DFT results

DD-PBE0 on HSE06 geometries predicts that a Pb-for-Zn substitution (Pb_Zn) in wurtzite ZnO (charge +1, spin 1/2, about C3v symmetry, nucleus: Zn with 4 O at 1.97 to 1.98 Å, 5.24 Å from the atom with the most spin) (remark: the isotropic part lacks core polarization) has an isotropic ⁶⁷Zn hyperfine coupling a of -0.82 MHz and an axial ⁶⁷Zn hyperfine coupling b (A∥ = a + 2b) of 0.07 MHz.
DD-PBE0 on HSE06 geometries predicts that Fe on Ga's site next to Zn on Ga's site in wurtzite GaN [P63mc] (charge -1, spin 5/2, about Cs symmetry, nucleus: Zn with 4 N at 2.02 to 2.03 Å, part of the defect, 3.17 Å from the atom with the most spin) (remark: the isotropic part lacks core polarization) has an isotropic ⁶⁷Zn hyperfine coupling a of 1.03 MHz and an axial ⁶⁷Zn hyperfine coupling b (A∥ = a + 2b) of 0.36 MHz.
r2SCAN on HSE06 geometries predicts that a Zn interstitial defect (Zn_i) in zinc blende SiGe (an ordered alloy, charge +1, spin 1/2, about Td symmetry, nucleus: Zn with 4 Si at 2.50 Å and 6 Ge at 2.83 Å, part of the defect and with the most spin) (remark: the isotropic part lacks core polarization) has an isotropic ⁶⁷Zn hyperfine coupling a of 774 MHz and an axial ⁶⁷Zn hyperfine coupling b (A∥ = a + 2b) of 0.00 MHz.
r2SCAN on HSE06 geometries predicts that a Zn-for-La substitution (Zn_La) in A-La2O3 (charge +1, spin 1, about Cs symmetry, nucleus: Zn with 4 O at 2.00 to 2.09 Å, part of the defect, 3.34 Å from the atom with the most spin) (remark: a lower, rearranged state exists; the isotropic part lacks core polarization) has an isotropic ⁶⁷Zn hyperfine coupling a of -2.10 MHz and an axial ⁶⁷Zn hyperfine coupling b (A∥ = a + 2b) of 0.07 MHz.
r2SCAN on HSE06 geometries predicts that the vacancy–N complex (v_In–N_O) in ZnGaInO4 [P2/m] (Ga and Zn ordered in rows, charge +1, spin 1/2, on the In site with 6 O at a mean 2.19 Å and the O site with 1 Ga and 3 In at a mean 2.15 Å, about C1 symmetry, nucleus: Zn with 4 O at 1.93 to 2.16 Å, 3.84 Å from the atom with the most spin) (remark: the isotropic part lacks core polarization) has an isotropic ⁶⁷Zn hyperfine coupling a of 2.71 MHz and an axial ⁶⁷Zn hyperfine coupling b (A∥ = a + 2b) of 0.28 MHz.